First-principles data

r2SCAN on r2SCAN+rVV10 geometries gives an isolated ZnO(10-10) slab of 6 cation planes built from the P6_3mc wurtzite phase (2×1 cell, with 2 × (O replaced by 2 F) on each face per 34 Å² cell) (remark: not checked against measurements) a surface energy per unit area (mean of both faces, relative to the crystal and free HF and H2O at 0 K) of -0.3 J m-2, an energy relative to the bulk wurtzite (P63mc) phase and free HF and H2O at 0 K of -53.5 meV per cation, a substitution energy per O replaced with 2 F, relative to the clean slab, with HF as reactant and H2O as by-product (negative if exothermic) of -1.493 eV and a magnitude of the vacuum potential step across the slab of 0.00 eV.

LDA on r2SCAN+rVV10 geometries predicts that a free-standing (210) film of 14 cation layers cut from rock salt (Fm-3m) MgO (bare) (remark: not checked against measurements) has a surface energy per unit area (mean of both faces) of 1.9 J m-2, an energy relative to the bulk rock salt (Fm-3m) phase of 339.0 meV per cation and a magnitude of the vacuum potential step across the slab of 0.00 eV.

optB88-vdW//rev-vdW-DF2 predicts that the dinickel silicide(100) surface [Pnma, No. 62] (outer planes as cut: Ni/Ni/Ni/Ni at depths of 0.0/0.6/1.1/1.7 Å, axes: 5.0 × 3.7 × 7.0 Å) (remark: not checked against measurements) has a surface energy per unit area (at mid-range chemical potentials) of 2.6 J m-2.

one-shot HSE06 on r2SCAN+rVV10 orbitals and geometries gives a vacuum-separated HfO2 (001) slab containing 6 cation layers and constructed from the monoclinic structure (space group P21/c) (in-plane lattice constants optimized, areas taken before relaxation, unpassivated) (remark: not checked against measurements) a surface energy per unit area (mean of both faces) of 1.4 J m-2 and a ΔE vs. bulk monoclinic (P21/c) of 384.3 meV per cation.

HSE06 on r2SCAN+rVV10 geometries predicts that a vacuum-separated Hf0.5Zr0.5O2 (001) slab containing 6 cation layers and constructed from the monoclinic structure (space group P21/c) (Hf/Zr alternating plane by plane, ε_xx = ε_yy = -1.5%, unpassivated) (remark: not checked against measurements) has a surface energy per unit area (mean of both faces, relative to the equally strained crystal) of 1.5 J m-2, an energy relative to the unstrained bulk monoclinic (P21/c) phase of 414.8 meV per cation, a relative energy of the identically strained bulk counterpart (unstrained monoclinic P21/c bulk taken as zero) of 18.3 meV per cation and a magnitude of the vacuum potential step across the slab of 0.11 eV.

LDA on r2SCAN+rVV10 geometries predicts that a free-standing (101)-oriented anatase TiO2 film (I41/amd, 4 cation layers thick) (double-sided adsorption, 2 NH3 per side per (2×1) cell of 39 Å²) (remark: not checked against measurements) has a surface energy per unit area (mean of both faces, relative to the crystal and free NH3 at 0 K) of -0.2 J m-2 and a binding energy per adsorbed NH3 relative to the pristine film (negative for favorable binding) of -1.183 eV.

PBEsol on r2SCAN+rVV10 geometries predicts that a freestanding (101)-oriented ZrO2 thin film 8 cation layers thick, cut from the ferroelectric orthorhombic Pca2_1 phase (c-axis polarization, 37 Å² cell, 1 H2O added to each surface, 1 H⁺ relocated from the positively poled to the negatively poled surface) (remark: not checked against measurements) has a surface energy per unit area (mean of both faces, relative to the crystal and free H2O at 0 K) of 0.8 J m-2, a ΔE vs. bulk m-phase (P21/c) and free H2O at 0 K of 285.5 meV per cation, an energy of the parent bulk crystal relative to the bulk monoclinic (P21/c) phase of 52.3 meV per cation and a H2O uptake energy per cell with respect to the clean slab (negative values favor uptake) of -4.526 eV.

r2SCAN on r2SCAN+rVV10 geometries predicts that a free-standing (100) film of 5 cation layers cut from body-centred tetragonal (P42/mnm) AlN (indices in the a, b, c = 5.3, 5.3, 3.1 Å setting, adsorbate-free) (remark: not checked against measurements) has a surface energy per unit area (mean of both faces) of 1.8 J m-2, an energy above the bulk wurtzite phase (P63mc) of 422.2 meV per cation, an energy of the crystal that it was cut from relative to the bulk wurtzite (P63mc) phase of 63.7 meV per cation and a magnitude of the vacuum potential step across the slab of 0.00 eV.

optB88-vdW//rev-vdW-DF2 gives the AlCu(111) surface [C2/m, No. 12] (outer planes as cut: Al2/Cu/AlCu/Cu at depths of 0.0/0.8/1.1/1.4 Å, axes: 12.1 × 4.1 × 6.9 Å) (remark: not checked against measurements) a surface energy per unit area (at mid-range chemical potentials) of 1.6 J m-2.

LDA on rescaled PBEsol geometries gives the (6 -1 1) surface of NiAl [Pm-3m] (unreconstructed, vicinal to Al-ended (100), second lowest-energy edge termination in PBEsol at midway chemical potentials, whose least coordinated atom is Al with 6 neighbours, stoichiometric) (remark: not checked against measurements) a surface energy per unit area (chemical potentials midway between the pure elements' limits) of 2.3 J m-2.

r2SCAN+rVV10 predicts that an isolated slab of 7 cation layers cleaved from bulk Fm-3m fluorite CeO2 parallel to (100) (zero adsorbate coverage) (remark: not checked against measurements) has a surface energy per unit area (mean of both faces) of 1.9 J m-2, an energy relative to the bulk cubic (fluorite, Fm-3m) phase of 505.2 meV per cation and a magnitude of the vacuum potential step across the slab of 0.00 eV.

optB88-vdW//rev-vdW-DF2 gives the (101) surface of Mo5Si3 [I4/mcm] (outer planes as cut: Mo/Si/Mo/MoSi at depths of 0.0/0.4/0.6/0.8 Å, axes: 9.7 × 9.7 × 4.9 Å) (remark: not checked against measurements) a surface energy per unit area of 2.4 J m-2.

LDA on rescaled PBEsol geometries predicts that the molybdenum(501) surface [Im-3m, No. 229] (off-cut from (100), not reconstructed) (remark: not checked against measurements) has a surface energy per unit area of 3.7 J m-2. When Mo (bcc, Im-3m) is measured, the mean surface energy is 2.2 J/m².

LDA on r2SCAN+rVV10 geometries predicts that an unsupported (110) slab of rutile GeO2 (space group P42/mnm) containing 4 cation layers (double-sided adsorption, 2 H2O per side per (2×1) cell of 36 Å²) (remark: the same calculation in r2SCAN+rVV10 missed its lab check) has a surface energy per unit area (mean of both faces, relative to the crystal and free H2O at 0 K) of -0.4 J m-2 and a binding energy per adsorbed H2O relative to the pristine film (negative for favorable binding) of -1.898 eV.